Simulation summary

compound & functional & remark & log10 of the forward rate constant in s⁻¹ (200 °C) & log10 of the forward rate constant in s⁻¹ (300 °C) & log10 of the forward rate constant in s⁻¹ (400 °C) & log10 of the backward rate constant in s⁻¹ (300 °C, per site at unit coverages) \\
\hline
CH3NHCCH2* → CH2CNHCH2* + H* on Ru(0001) & harmonic transition-state theory on optB88-vdW//rev-vdW-DF2 & the same calculation in rev-vdW-DF2 missed its lab check on barriers & 5.7 & 6.9 & 7.7 & 5.1 \\